Computed values

Li4V2O5 (space group C2/m) | DFT (r2SCAN) | magnetic moment per atom 0.00 μB per atom
LiYS2 (space group R-3m, No. 166), P substituting for S (P_S) | r2SCAN+rVV10, against HSE06's band edges | donor energy level below the bottom of the conduction band 2.22 eV | EA − EV 1.12 eV | depth of the defect's deepest level from the nearer band edge 1.12 eV
RbLaSe2 (space group R-3m, No. 166), As substituting for Se (As_Se) | r2SCAN+rVV10 | RT luminescence bandwidth 0.37 eV | HR factor of the defect 24.1
Zn2ScO2N (space group P-3m1, No. 164) | DFT (r2SCAN) | crystallographic density Dx 5.21 g/cm3 | E_compound − E_competing phases 13 meV per atom | E_coh 4.79 eV per atom
YZr4Si3 (space group Amm2, No. 38), NSP calculation | DFT (r2SCAN) | mean atomic volume 20.2 Å³/atom
ScAlCO (space group P6_3mc, No. 186) | DFT (r2SCAN) | magnetic moment per atom 0.00 μB per atom
MoTeO6 (space group R-3, No. 148) | r2SCAN+U | mean atomic volume 12.0 Å³/atom
Na3AsOS3 (space group R3m, No. 160), ion: Na, by: vacancy | the learned potential PET-MAD (on structures that it relaxed and DFT didn't) | activation energy for Na vacancy hopping (machine-learned force field) 0.15 eV | MLIP migration energy for three-dimensional vacancy-mediated Na diffusion 0.15 eV
LiTi2Ru3Si3 (space group Amm2, No. 38), (0 1 1) surface | RPBE | E_ads(N) from RPBE -1.68 eV
Al-doped 4H-SiC (10^18.85 cm⁻³) grown at 1900 °C with an anion share of 1 | VASP (PBEsol with hybrid band edges) | log₁₀(p/cm⁻³) 16.51 | base-10 logarithm of the compensating charge per cubic centimeter 14.98 | chemical potential excess over saturation -0.836 eV
CaCuN (space group P42/mmc), (001) surface | r2SCAN+rVV10 (remark: may be polar) | surface energy 2.03 J m⁻²
Cu deposited on Pd(100) at 380 K and 0.5 ML/s | VASP (PBE) | Ea for step descent 0.515 eV | log₁₀ of the nucleation density in islands/cm² 12.97 | uncovered fraction of the seed surface after depositing 1 ML 1.13 % | fraction of atoms incorporated into the seed layer by exchange 0.1 %